First-principles data

formula  space group  system  method  Seebeck coefficient at 900 K and a carrier concentration of 1e+18 cm⁻³ [μV/K]  Seebeck coefficient at 900 K and a carrier concentration of 1e+19 cm⁻³ [μV/K]  Seebeck coefficient at 900 K and a carrier concentration of 1e+20 cm⁻³ [μV/K]  Seebeck coefficient at 900 K and a carrier concentration of 1e+21 cm⁻³ [μV/K]
SrBi$_6$V$_4$O$_{20}$  P$\bar{1}$, no. 2  holes  r2SCAN+SOC  742  544  345  141